{"compound": "a-SiO2 (4.1 OH/nm²)", "system": "reaction O-H* + MoO2Br2 → O-MoO2Br* + HBr at a full inhibitor layer of acetic acid (bound by AcOH + OH* → C2H3O2* + H2O; 3.4 per nm²), less one molecule per cell,, in-plane cell area 1.45 nm²", "method": "HSE06-D3(BJ)//r2SCAN+rVV10", "remark": "not checked against measurements; one patch of a glass that a learned potential made; the slab has a lower form", "transition-state energy (relative to the separated reactants) [eV]": 0.02, "activation barrier (from the adsorbed state) [eV]": 0.94, "shift of the transition-state energy by the inhibitor (inhibited less uninhibited surface, each at its best site) [eV]": 0.08, "reaction energy (from the separated reactants to the adsorbed products) [eV]": -0.37, "reaction energy (from the separated reactants to the separated products) [eV]": 0.03}
{"compound": "free pair of neutral fluorine and krypton atoms", "system": "most stable electronic state found", "method": "scalar-relativistic r2SCAN", "highest occupied orbital energy (0.45 Å apart) [eV]": -4.63, "highest occupied orbital energy (0.5 Å apart) [eV]": -4.43, "highest occupied orbital energy (0.6 Å apart) [eV]": -3.62, "highest occupied orbital energy (0.7 Å apart) [eV]": -3.17, "highest occupied orbital energy (0.8 Å apart) [eV]": -2.93, "highest occupied orbital energy (0.9 Å apart) [eV]": -2.79}
{"compound": "BCC Mo(110)/BCC Mo(110) contact with a cubic (B1) TiC(001) interlayer 4 atomic layers thick", "system": "layers given from bottom to top, coincidence supercell of 7:5:7 surface cells, strain ≤ 2%, close-packed directions rotated by 9° then 9° from one crystal to the next", "method": "r2SCAN + Landauer transport", "remark": "this method missed its lab check on sharp joins of pure metals; an idealized interface", "specific resistance [fΩ m²]": 3.61, "mean electron reflection probability [%]": 80.9, "Landauer conductance per area [×10¹⁵ S/m²]": 0.2240}
{"compound": "P at the coincidence interface of Ru(0001) with N-terminated TiN(111)", "system": "one solute atom per 1.01 nm², matched at 16:13 surface cells, rotated by 13.9°, TiN strained by 0.3% and 0.3%", "method": "PBEsol", "remark": "the same calculation in r2SCAN missed its lab check; an idealized interface, with no sites tried inside the TiN", "Rice-Wang change in the work of separation per solute atom (negative if embrittling) (solute on the TiN fracture surface) [eV]": -1.99}
{"compound": "β-Si3N4", "system": "Fe at an interstitial site (Fe_i), charge +2, spin 2, about Ci symmetry, nucleus: Fe with 6 N at 2.38 Å, part of the defect and with the most spin", "method": "r2SCAN on HSE06 geometries", "remark": "transition-metal guests' couplings missed their lab check; the orbital term is left out, and may be large", "isotropic ⁵⁷Fe hyperfine coupling a [MHz]": -11.1, "axial ⁵⁷Fe hyperfine coupling b (A∥ = a + 2b) [MHz]": 5.28}
{"compound": "the reaction CH2CO* → CHCO* + H* on Rh(111)", "method": "r2SCAN+rVV10//rev-vdW-DF2", "remark": "not checked against measurements; the slab's lower magnetic state isn't used", "reaction energy (each species adsorbed separately) [eV]": -0.14}
{"compound": "rhombohedral YOF", "space_group": "R-3m", "system": "P on the F site (P_F)", "method": "r2SCAN", "distance from the P atom to its nearest neighbour, O (charge +6) [Å]": 1.53, "displacement of the P atom from the lattice site (charge +6) [Å]": 1.75, "distance from the P atom to its nearest neighbour, O (charge +4) [Å]": 1.61, "displacement of the P atom from the lattice site (charge +4) [Å]": 0.51, "distance from the P atom to its nearest neighbour, O (charge +2) [Å]": 1.69, "displacement of the P atom from the lattice site (charge +2) [Å]": 0.44}
{"compound": "gaseous RhO3", "system": "name: rhodium trioxide", "method": "r2SCAN-D4//ωB97X-D3(BJ)", "remark": "not checked against measurements; a ground state's spin is unsure", "adiabatic ionization energy [eV]": 11.20}
{"compound": "NiSi", "space_group": "Pnma", "system": "vanadium on the Ni site", "method": "r2SCAN", "relaxation volume (192-site supercell) [Å³]": 5.0, "distance from the defect atom to the nearest Si atom [Å]": 2.31, "displacement of the V defect atom from the center of its site [Å]": 0.16, "Bader charge of the V defect atom [e]": 0.84}
{"compound": "reaction IrCl(CO)3(g) + 1/6 B2H6(g) → Ir(s) + 1/3 BCl3(g) + 3 CO(g) + 1/2 H2(g)", "method": "ωB97M-V with measured sublimation enthalpies", "remark": "this method missed its lab check", "reaction enthalpy at 298 K [eV]": 0.57}
{"compound": "COH* dissociation into OH* and C* on Ru(10-15)", "method": "harmonic transition-state theory on RPBE//rev-vdW-DF2", "log10 of the forward rate constant in s⁻¹ (200 °C)": 7.1, "log10 of the forward rate constant in s⁻¹ (300 °C)": 8.0, "log10 of the forward rate constant in s⁻¹ (400 °C)": 8.7, "log10 of the backward rate constant in s⁻¹ (300 °C, per site at unit coverages)": -0.1}
{"compound": "amorphous In-Zn oxide (In:Zn = 1:3)", "system": "O atom (of a hydroxyl; neighbours Zn at 1.98 Å (which has 3 O), In at 2.18 Å (5 O), Zn at 2.21 Å (5 O); H at 1.012 Å; 1.01 Å from the defect) at an O vacancy holding two H (charge +2; as one H on metal and a hydroxyl; the missing O was bonded to 1 In and 3 Zn; nearest metals Zn at 1.9 Å, Zn at 1.9 Å, In at 2.4 Å, Zn at 2.5 Å and Zn at 3.0 Å)", "method": "LAK on r2SCAN geometries", "remark": "such values missed their lab check; a learned potential made the glass", "quadrupole coupling C_Q of ¹⁷O [MHz]": -4.33, "field-gradient asymmetry η": 0.50}